Computed values

crystal  space group  case  method  remark  result
MgSc<sub>2</sub>SnO<sub>6</sub>  R3, #146  electrons as charge carriers  r²SCAN + spin-orbit coupling  -  Seebeck coefficient at 600 K (doping 1e+18 per cm³) -516 μV/K; Seebeck coefficient at 600 K (doping 1e+19 per cm³) -319 μV/K; Seebeck coefficient at 600 K (doping 1e+20 per cm³) -142 μV/K; Seebeck coefficient at 600 K (doping 1e+21 per cm³) -38 μV/K
Ga<sub>5</sub>As<sub>3</sub>S<sub>3</sub>  Pmm2, #25  hole transport  HSE06 + spin-orbit coupling  -  Seebeck coefficient at 600 K (doping 1e+18 per cm³) 500 μV/K; Seebeck coefficient at 600 K (doping 1e+19 per cm³) 302 μV/K; Seebeck coefficient at 600 K (doping 1e+20 per cm³) 116 μV/K
Ba<sub>4</sub>Au<sub>2</sub>AsP  P2/m, #10  hole transport  HSE06 + spin-orbit coupling  -  Seebeck coefficient at 600 K (doping 1e+18 per cm³) 765 μV/K; Seebeck coefficient at 600 K (doping 1e+19 per cm³) 582 μV/K; Seebeck coefficient at 600 K (doping 1e+20 per cm³) 385 μV/K; Seebeck coefficient at 600 K (doping 1e+21 per cm³) 199 μV/K
LiZnSb (lithium zinc antimonide)  F-43m, #216  electrons as charge carriers  HSE06 + spin-orbit coupling  -  Seebeck coefficient at 600 K (doping 1e+18 per cm³) -598 μV/K; Seebeck coefficient at 600 K (doping 1e+19 per cm³) -403 μV/K; Seebeck coefficient at 600 K (doping 1e+20 per cm³) -230 μV/K; Seebeck coefficient at 600 K (doping 1e+21 per cm³) -119 μV/K
SrGaNbO<sub>5</sub>  C2/c, #15  hole transport  HSE06 + spin-orbit coupling  -  Seebeck coefficient at 600 K (doping 1e+18 per cm³) 772 μV/K; Seebeck coefficient at 600 K (doping 1e+19 per cm³) 574 μV/K; Seebeck coefficient at 600 K (doping 1e+20 per cm³) 376 μV/K; Seebeck coefficient at 600 K (doping 1e+21 per cm³) 182 μV/K
Cs2KYF6  Fm-3m  holes  HSE06 + spin-orbit coupling  The holes are so heavy that they may hop rather than move in bands, which the calculation assumes  Seebeck coefficient at 600 K (doping 1e+18 per cm³) 926 μV/K; Seebeck coefficient at 600 K (doping 1e+19 per cm³) 727 μV/K; Seebeck coefficient at 600 K (doping 1e+20 per cm³) 529 μV/K; Seebeck coefficient at 600 K (doping 1e+21 per cm³) 331 μV/K
ZrSnF6  P2/c  electrons  HSE06 + spin-orbit coupling  -  Seebeck coefficient at 600 K (doping 1e+18 per cm³) -673 μV/K; Seebeck coefficient at 600 K (doping 1e+19 per cm³) -475 μV/K; Seebeck coefficient at 600 K (doping 1e+20 per cm³) -282 μV/K; Seebeck coefficient at 600 K (doping 1e+21 per cm³) -106 μV/K
2H delafossite copper(I) gallium oxide  -  electrons as charge carriers  HSE06 + spin-orbit coupling  -  Seebeck coefficient at 600 K (doping 1e+18 per cm³) -485 μV/K; Seebeck coefficient at 600 K (doping 1e+19 per cm³) -290 μV/K; Seebeck coefficient at 600 K (doping 1e+20 per cm³) -121 μV/K
MgZnSi<sub>2</sub>As<sub>4</sub>  I-4, #82  electrons as charge carriers  r²SCAN + spin-orbit coupling  -  Seebeck coefficient at 600 K (doping 1e+18 per cm³) -556 μV/K; Seebeck coefficient at 600 K (doping 1e+19 per cm³) -364 μV/K; Seebeck coefficient at 600 K (doping 1e+20 per cm³) -199 μV/K; Seebeck coefficient at 600 K (doping 1e+21 per cm³) -79 μV/K
Pd(SO4)2  C2/m  holes  r²SCAN + spin-orbit coupling  The undoped crystal's own electrons and holes change the coefficient by 10 μV/K or more up to 10¹⁸ per cm³ at 900 K, and the second set's often at heavier doping and lower temperature too. Those values hang on the gap, and on giving electrons and holes the same relaxation time. r2SCAN usually makes a gap too narrow. HSE06 gives these bands a gap of 2.83 eV; The holes are so heavy that they may hop rather than move in bands, which the calculation assumes  Seebeck coefficient at 600 K (doping 1e+18 per cm³) 828 μV/K; Seebeck coefficient at 600 K (doping 1e+19 per cm³) 630 μV/K; Seebeck coefficient at 600 K (doping 1e+20 per cm³) 431 μV/K; Seebeck coefficient at 600 K (doping 1e+21 per cm³) 228 μV/K
TlIO<sub>4</sub> (thallium metaperiodate)  I4<sub>1</sub>/a, #88  electrons as charge carriers  HSE06 + spin-orbit coupling  -  Seebeck coefficient at 600 K (doping 1e+18 per cm³) -663 μV/K; Seebeck coefficient at 600 K (doping 1e+19 per cm³) -465 μV/K; Seebeck coefficient at 600 K (doping 1e+20 per cm³) -270 μV/K; Seebeck coefficient at 600 K (doping 1e+21 per cm³) -102 μV/K
ZnWO4  P2/c  holes  r²SCAN + spin-orbit coupling  -  Seebeck coefficient at 600 K (doping 1e+18 per cm³) 810 μV/K; Seebeck coefficient at 600 K (doping 1e+19 per cm³) 612 μV/K; Seebeck coefficient at 600 K (doping 1e+20 per cm³) 414 μV/K; Seebeck coefficient at 600 K (doping 1e+21 per cm³) 218 μV/K
Y<sub>2</sub>CdGe<sub>2</sub>  P4/mbm, #127  hole transport  HSE06 + spin-orbit coupling  -  Seebeck coefficient at 600 K (doping 1e+18 per cm³) 1 μV/K; Seebeck coefficient at 600 K (doping 1e+19 per cm³) 1 μV/K; Seebeck coefficient at 600 K (doping 1e+20 per cm³) 1 μV/K; Seebeck coefficient at 600 K (doping 1e+21 per cm³) 2 μV/K
Cd<sub>3</sub>BeTe<sub>4</sub>  I-42m, #121  hole transport  r²SCAN + spin-orbit coupling  -  Seebeck coefficient at 600 K (doping 1e+18 per cm³) 565 μV/K; Seebeck coefficient at 600 K (doping 1e+19 per cm³) 369 μV/K; Seebeck coefficient at 600 K (doping 1e+20 per cm³) 188 μV/K; Seebeck coefficient at 600 K (doping 1e+21 per cm³) 65 μV/K
WMoSe4  Cmm2  holes  HSE06 + spin-orbit coupling  -  Seebeck coefficient at 600 K (doping 1e+18 per cm³) 618 μV/K; Seebeck coefficient at 600 K (doping 1e+19 per cm³) 421 μV/K; Seebeck coefficient at 600 K (doping 1e+20 per cm³) 235 μV/K; Seebeck coefficient at 600 K (doping 1e+21 per cm³) 78 μV/K
C<sub>5</sub>H<sub>4</sub>Cl<sub>2</sub>Cu<sub>3</sub>N<sub>3</sub>  P2<sub>1</sub>/m, #11  electrons as charge carriers  r²SCAN + spin-orbit coupling  The undoped crystal's own electrons and holes change the coefficient by 10 μV/K or more up to 10¹⁸ per cm³ at 600 K and up to 10¹⁹ at 900 K, and the second set's often at heavier doping and lower temperature too. Those values hang on the gap, and on giving electrons and holes the same relaxation time. r2SCAN usually makes a gap too narrow. HSE06 gives these bands a gap of 2.11 eV  Seebeck coefficient at 600 K (doping 1e+18 per cm³) -693 μV/K; Seebeck coefficient at 600 K (doping 1e+19 per cm³) -508 μV/K; Seebeck coefficient at 600 K (doping 1e+20 per cm³) -311 μV/K; Seebeck coefficient at 600 K (doping 1e+21 per cm³) -119 μV/K
BaSbO<sub>2</sub>Cl  Cmcm, #63  electrons as charge carriers  HSE06 + spin-orbit coupling  -  Seebeck coefficient at 600 K (doping 1e+18 per cm³) -636 μV/K; Seebeck coefficient at 600 K (doping 1e+19 per cm³) -438 μV/K; Seebeck coefficient at 600 K (doping 1e+20 per cm³) -243 μV/K; Seebeck coefficient at 600 K (doping 1e+21 per cm³) -69 μV/K
Zn<sub>2</sub>Sn<sub>2</sub>Sb<sub>3</sub>As  C2, #5  hole transport  HSE06 + spin-orbit coupling  -  Seebeck coefficient at 600 K (doping 1e+18 per cm³) 372 μV/K; Seebeck coefficient at 600 K (doping 1e+19 per cm³) 271 μV/K; Seebeck coefficient at 600 K (doping 1e+20 per cm³) 130 μV/K
MoSBr  F-43m, #216  hole transport  HSE06 + spin-orbit coupling  The holes are so heavy that they may hop rather than move in bands, which the calculation assumes  Seebeck coefficient at 600 K (doping 1e+18 per cm³) 800 μV/K; Seebeck coefficient at 600 K (doping 1e+19 per cm³) 602 μV/K; Seebeck coefficient at 600 K (doping 1e+20 per cm³) 403 μV/K; Seebeck coefficient at 600 K (doping 1e+21 per cm³) 203 μV/K
AuGa5Te8  C2  electrons  r²SCAN + spin-orbit coupling  The undoped crystal's own electrons and holes change the coefficient by 10 μV/K or more up to 10¹⁸ per cm³ at 300 K, up to 10¹⁹ at 600 K and up to 10¹⁹ at 900 K, and the second set's often at heavier doping and lower temperature too. Those values hang on the gap, and on giving electrons and holes the same relaxation time. r2SCAN usually makes a gap too narrow. HSE06 gives these bands a gap of 0.44 eV  Seebeck coefficient at 600 K (doping 1e+18 per cm³) -115 μV/K; Seebeck coefficient at 600 K (doping 1e+19 per cm³) -189 μV/K; Seebeck coefficient at 600 K (doping 1e+20 per cm³) -106 μV/K
Sb<sub>2</sub>Se<sub>3</sub> (diantimony triselenide)  P2<sub>1</sub>/m, #11  electrons as charge carriers  HSE06 + spin-orbit coupling  -  Seebeck coefficient at 600 K (doping 1e+18 per cm³) -349 μV/K; Seebeck coefficient at 600 K (doping 1e+19 per cm³) -220 μV/K; Seebeck coefficient at 600 K (doping 1e+20 per cm³) -125 μV/K; Seebeck coefficient at 600 K (doping 1e+21 per cm³) -64 μV/K
Hf2SeS3  P-3m1  electrons  r²SCAN + spin-orbit coupling  The undoped crystal's own electrons and holes change the coefficient by 10 μV/K or more up to 10¹⁸ per cm³ at 900 K, and the second set's often at heavier doping and lower temperature too. Those values hang on the gap, and on giving electrons and holes the same relaxation time. r2SCAN usually makes a gap too narrow. HSE06 gives these bands a gap of 1.44 eV  Seebeck coefficient at 600 K (doping 1e+18 per cm³) -576 μV/K; Seebeck coefficient at 600 K (doping 1e+19 per cm³) -381 μV/K; Seebeck coefficient at 600 K (doping 1e+20 per cm³) -218 μV/K; Seebeck coefficient at 600 K (doping 1e+21 per cm³) -132 μV/K
matlockite-type barium hydride bromide  -  electrons as charge carriers  r²SCAN + spin-orbit coupling  -  Seebeck coefficient at 600 K (doping 1e+18 per cm³) -504 μV/K; Seebeck coefficient at 600 K (doping 1e+19 per cm³) -308 μV/K; Seebeck coefficient at 600 K (doping 1e+20 per cm³) -132 μV/K
BaMg<sub>2</sub>Ge<sub>2</sub>  I4/mmm, #139  hole transport  r²SCAN + spin-orbit coupling  The undoped crystal's own electrons and holes change the coefficient by 10 μV/K or more up to 10²⁰ per cm³ at 300 K, up to 10²¹ at 600 K and up to 10²¹ at 900 K, and the second set's often at heavier doping and lower temperature too. Those values, of which some even have their sign reversed, hang on the overlap, and on giving electrons and holes the same relaxation time. r2SCAN can close a real gap. HSE06 gives these bands no gap  Seebeck coefficient at 600 K (doping 1e+18 per cm³) -13 μV/K; Seebeck coefficient at 600 K (doping 1e+19 per cm³) -13 μV/K; Seebeck coefficient at 600 K (doping 1e+20 per cm³) -8 μV/K; Seebeck coefficient at 600 K (doping 1e+21 per cm³) 21 μV/K
Sr2AgSbO6  P21/c  electrons  HSE06 + spin-orbit coupling  -  Seebeck coefficient at 600 K (doping 1e+18 per cm³) -800 μV/K; Seebeck coefficient at 600 K (doping 1e+19 per cm³) -602 μV/K; Seebeck coefficient at 600 K (doping 1e+20 per cm³) -403 μV/K; Seebeck coefficient at 600 K (doping 1e+21 per cm³) -201 μV/K
Ba<sub>4</sub>HfO<sub>6</sub>  R-3c, #167  hole transport  r²SCAN + spin-orbit coupling  -  Seebeck coefficient at 600 K (doping 1e+18 per cm³) 689 μV/K; Seebeck coefficient at 600 K (doping 1e+19 per cm³) 492 μV/K; Seebeck coefficient at 600 K (doping 1e+20 per cm³) 299 μV/K; Seebeck coefficient at 600 K (doping 1e+21 per cm³) 138 μV/K
Ba<sub>4</sub>Si<sub>2</sub>Te<sub>5</sub>Se<sub>3</sub>  P1, #1  hole transport  HSE06 + spin-orbit coupling  -  Seebeck coefficient at 600 K (doping 1e+18 per cm³) 550 μV/K; Seebeck coefficient at 600 K (doping 1e+19 per cm³) 355 μV/K; Seebeck coefficient at 600 K (doping 1e+20 per cm³) 178 μV/K; Seebeck coefficient at 600 K (doping 1e+21 per cm³) 48 μV/K
SrSnSiS4  P21/m  electrons  HSE06 + spin-orbit coupling  -  Seebeck coefficient at 600 K (doping 1e+18 per cm³) -644 μV/K; Seebeck coefficient at 600 K (doping 1e+19 per cm³) -446 μV/K; Seebeck coefficient at 600 K (doping 1e+20 per cm³) -247 μV/K; Seebeck coefficient at 600 K (doping 1e+21 per cm³) -58 μV/K
orthorhombic copper(II) sulphide  -  electrons as charge carriers  HSE06 + spin-orbit coupling  -  Seebeck coefficient at 600 K (doping 1e+18 per cm³) 10 μV/K; Seebeck coefficient at 600 K (doping 1e+19 per cm³) 10 μV/K; Seebeck coefficient at 600 K (doping 1e+20 per cm³) 11 μV/K; Seebeck coefficient at 600 K (doping 1e+21 per cm³) 14 μV/K
orthorhombic potassium metaniobate  -  electrons as charge carriers  r²SCAN + spin-orbit coupling  -  Seebeck coefficient at 600 K (doping 1e+18 per cm³) -560 μV/K; Seebeck coefficient at 600 K (doping 1e+19 per cm³) -366 μV/K; Seebeck coefficient at 600 K (doping 1e+20 per cm³) -199 μV/K; Seebeck coefficient at 600 K (doping 1e+21 per cm³) -113 μV/K
InSb<sub>3</sub>S<sub>6</sub>  P2<sub>1</sub>/m, #11  electrons as charge carriers  HSE06 + spin-orbit coupling  -  Seebeck coefficient at 600 K (doping 1e+18 per cm³) -590 μV/K; Seebeck coefficient at 600 K (doping 1e+19 per cm³) -391 μV/K; Seebeck coefficient at 600 K (doping 1e+20 per cm³) -191 μV/K; Seebeck coefficient at 600 K (doping 1e+21 per cm³) -69 μV/K
2H-germanium  -  electrons as charge carriers  r²SCAN + spin-orbit coupling  The undoped crystal's own electrons and holes change the coefficient by 10 μV/K or more up to 10¹⁸ per cm³ at 300 K, up to 10¹⁹ at 600 K and up to 10¹⁹ at 900 K, and the second set's often at heavier doping and lower temperature too. Those values hang on the gap, and on giving electrons and holes the same relaxation time. r2SCAN can close a real gap. HSE06 gives these bands a gap of 0.29 eV  Seebeck coefficient at 600 K (doping 1e+18 per cm³) -121 μV/K; Seebeck coefficient at 600 K (doping 1e+19 per cm³) -171 μV/K; Seebeck coefficient at 600 K (doping 1e+20 per cm³) -160 μV/K; Seebeck coefficient at 600 K (doping 1e+21 per cm³) -77 μV/K